First-principles data

Formula; Space group; Case; Method; Result
Co5NiGe2Si4; Pmm2; -; r2SCAN; "lattice parameter along the a axis 3.921 Å; b 3.928 Å; c-axis length 8.636 Å"
Ca4Pt2Pd intermetallic; -; (0001) thin film, thickness t ≈ 8 Å (ordered-cell indices); r2SCAN; E_vac − E_F 2.44 eV